Calculations on Al3GaInAs5 (R3m, No. 160) (+1.5% biaxial strain in the (0001) plane, other dimensions held) with PBEsol+D3(BJ) yield a theoretical band gap of 0.22 eV.

With DFT (PBEsol), we obtain for 4H-zinc(II) sulfide (ε$_{biax}$ = -0.8% in the (0001) plane) a lowest q = 0 optical phonon frequency ν$_{opt}$ (minus sign if imaginary) of 47.26 cm⁻¹.

With r2SCAN meta-GGA, we obtain for W2IrNi (Pmmm) a theoretical band gap of 0.00 eV.

With DFT-LDA, we obtain for TlBi (No. 221) a volume of 29.1 A^3/atom.